Calculated properties

Q: What does r²SCAN-D4//rev-vdW-DF2 give for solid Hf(C5H5)2(OMe)Cl (molecular crystal, space group Pbca, 8 formula units per primitive cell, hypothetical packing copied from the Ti analogue) (remark: the same calculation in rev-vdW-DF2 missed its lab check on differences between like compounds)?
A: The static sublimation energy (no vibrations) is 98.3 kJ/mol, the sublimation enthalpy at 298 K (estimated as the static energy minus 2RT) is 93.4 kJ/mol and the D4 dispersion part of the static sublimation energy is 53.3 kJ/mol.

Q: What does rev-vdW-DF2 give for the sublimation 1/2 Ga2(mmp)2Cl4(s) → GaC5Cl2H11O2(g) (molecular crystal, space group P21/c, 2 formula units per primitive cell) (remark: this method missed its lab check on differences between like compounds; this functional's sublimation energies depend on the pseudopotentials)?
A: The static sublimation energy (no vibrations) is 147.8 kJ/mol and the sublimation enthalpy at 298 K is 142.0 kJ/mol.